Formula; Symmetry; System; Theory; Remark; Result
Ca₂FN₂; C2/c; temperature: 600 K; DFT (r2SCAN); "metallic, and in good metals electrons carry most of the heat; the lattice part leaves out scattering by electrons, so may be too high"; "intragranular κ_lat along the a axis (grain size 100 nm) 2.6 W m-1 K-1; intragrain lattice thermal conductivity along b for a grain size of 100 nm 3.0 W m-1 K-1; single-grain lattice thermal conductivity κl (c axis, 100 nm grain) 3.9 W m-1 K-1"
Ag₂BaO₄; I4₁/a; -; DFT (r2SCAN); -; "mean on-site force constant Φii of Ag 374 N/m; mean on-site force constant Φii of Ba 99 N/m; mean on-site force constant Φii of O 179 N/m"